Simulation summary

With PET-MAD-S 1.6 (machine-learned potential), we obtain for ZrTi2N3 (Immm) a volume per atom of 10.5 Å3/atom.
Calculations on the strontium manganese iron oxide Sr₂MnFeO₆ (P4/mmm) with PW91 yield a net magnetization of 0.70 μB per atom.
Calculations on the tantalum vanadium nitride TaVN (P3m1) with revPBE yield a volume per atom of 12.4 Å3/atom.
Calculations on W₂MoGe₂Si₄ (Cm) (-4.5% uniaxial strain along [010]) with rev-vdW-DF2 yield a density of states within about 0.2 eV of the Fermi energy of 0.212 states/eV per atom.
With MACE-MPA-0 (machine-learned potential), we obtain for the indium aluminum antimonide In₂AlSb₃ (I-4m2) a VRH shear modulus G of 19.16 GPa, a Young's modulus E in the Hill approximation of 50.14 GPa, a stiffness matrix element C11 of 75.67 GPa, a stiffness matrix element C12 of 19.12 GPa, a stiffness matrix element C13 of 36.01 GPa and a stiffness matrix element C33 of 58.64 GPa.
With PBE+D3(BJ), we obtain for Zn₂SSe (P3m1) a volume per atom of 21.0 Å3/atom.
Calculations on the zirconium tungsten vanadium carbide ZrWVC₃ (P3m1) with PET-OMAD-S (machine-learned potential) yield a stiffness matrix element C44 of 205.5 GPa.
With DFT-PBEsol, we obtain for Ga₅Al₃P₄As₄ (P1) (on the lattice of In5Al3P4As4) a softest optical mode frequency at q = 0 (negative if unstable) of 66.67 cm⁻¹.